According to r²SCAN, Ge on Al's site next to Hf on Al's site in alpha-Al2O3 (R-3c) (in its lowest form at each charge) (remark: not checked against measurements) has a P_min (q = 0), lowest principal value of the elastic dipole tensor Pij (P > 0 for expansion) of 27.0 eV, an intermediate eigenvalue of the elastic dipole tensor in charge state 0 (positive for lattice expansion) of 33.9 eV and a largest eigenvalue of the defect force-dipole tensor at charge 0 (positive when the defect expands the lattice) of 33.9 eV.

According to r²SCAN, diffusion of the interstitial H along the coincidence interface of NiAl(110) with N-terminated wurtzite AlN(000-1) (8:11 supercell match, relative rotation 12.4°, with the strain (3.7% and -2.7%) applied to AlN) (remark: this method missed its lab check; an idealized interface) has a segregation energy referenced to the identical defect in bulk NiAl (negative values favor segregation) of -0.88 eV.